transition-state theory on ωB97M-V//r²SCAN+rVV10 gives dichlorobis(cyclopentadienyl)hafnium adsorbed on a full inhibitor layer of bis(dimethylamino)dimethylsilane (bound by SiMe2(NMe2)2 + H* → SiC4H12N* + C2H7N; 2.1 per nm²) on a-SiO2 with a surface OH coverage of 4.1 per nm² (in-plane cell area 1.45 nm², pressure of the gas 10 Pa) (remark: not checked against measurements; one patch of a glass that a learned potential made; the slab has a lower form; with estimated vibrations) a log10 of the equilibrium fractional coverage by the intact molecule, ignoring reactions (250 °C) of -5.1.